Simulation summary

Task: estimate the PBEsol ΔSCF on r2SCAN+rVV10 geometries result for a surface Ru atom (bonded to 9 Ru, and to F of the adsorbate; level with the adsorbate-free surface's top heavy atom; one of 7 alike) beside the adsorbed product of the step WF6 → WF5* + F* on bare (0001)-oriented ruthenium surface (surface coverage 0.99 nm⁻²) (remark: its lab check passed, but had no case like this; the product may have lower forms).
Answer: core-level Ru 3d5/2 binding energy (from the Fermi level, calibrated to one measured line) 279.79 eV and core-level Ru 3d5/2 binding-energy shift (relative to the substrate's own line) -0.20 eV